At the HSE06 on r²SCAN geometries level, an In atom (bonded to 5 O; to 6 O without the defect; 2.68 Å from the defect) at an O vacancy (charge +2; the missing O was bonded to 2 In, 1 Ga and 1 Zn; nearest metals Ga at 2.1 Å, In at 2.2 Å, In at 2.7 Å, Zn at 2.9 Å and Ga at 3.1 Å) in amorphous InGaZnO4 of low density (4.75 g/cm³) (remark: such values missed their lab check, which had only other elements; a learned potential made the glass; includes a lasting rearrangement of the glass) shows a C_Q(¹¹⁵In) of 359 MHz.

According to r2SCAN meta-GGA, an In atom (neighbours O at 2.10, 2.14, 2.14 and 2.21 Å; H at 1.80 Å; nearest metal In at 3.32 Å; 1.8 Å from the defect) at an O vacancy holding one H (charge -1; as H on metal; the missing O was bonded to 4 In; nearest metals In at 1.7 Å, In at 1.9 Å, In at 2.2 Å, In at 3.1 Å and In at 3.7 Å) in amorphous indium gallium zinc oxide with an atomic ratio of In:Ga:Zn = 10:1:1 (remark: such values missed their lab check, which had only other elements; a learned potential made the glass; it may ionize in a larger cell; metals trap two of the electrons, and in HSE06 such forms are almost never as stable as charge +1) has a C_Q(¹¹⁵In) of -155 MHz and an asymmetry ηQ of the quadrupole coupling tensor of 0.77.

According to r2SCAN meta-GGA, an In atom (bonded to 6 O; 3.81 Å from the defect) at interstitial H (charge -1; as a hydroxyl; nearest metals Zn at 2.3 Å, Ga at 2.5 Å, In at 2.5 Å, Zn at 2.7 Å and Ga at 2.8 Å) in amorphous indium gallium zinc oxide with an atomic ratio of In:Ga:Zn = 4:1:1 (remark: such values missed their lab check, which had only other elements; a learned potential made the glass; it may ionize in a larger cell; metals trap two of the electrons, and in HSE06 such forms are almost never as stable as charge +1) has a C_Q(¹¹⁵In) of -175 MHz and an asymmetry ηQ of the quadrupole coupling tensor of 0.07.

According to HSE06 on r²SCAN geometries, an In atom (neighbours O at 2.13, 2.15, 2.18, 2.18 and 2.36 Å; H at 1.94 Å; nearest metal In at 3.28 Å; 1.94 Å from the defect) at an O vacancy holding one H (charge +1; as H on metal; the missing O was bonded to 4 In; nearest metals In at 2.0 Å, In at 2.1 Å, In at 2.4 Å, In at 2.4 Å and In at 3.7 Å) in glassy In2O3 (remark: such values missed their lab check, which had only other elements; a learned potential made the glass) has a C_Q(¹¹⁵In) of -130 MHz and an asymmetry ηQ of the quadrupole coupling tensor of 0.47.

At the HSE06 on r²SCAN geometries level, an In atom (bonded to 5 O at 2.03 to 2.28 Å) in amorphous In-Ga-Zn oxide (In:Ga:Zn = 2:1:2) (defect-free, quenched sample 4) (remark: such values missed their lab check, which had only other elements; a learned potential made the glass) shows a C_Q(¹¹⁵In) of -392 MHz.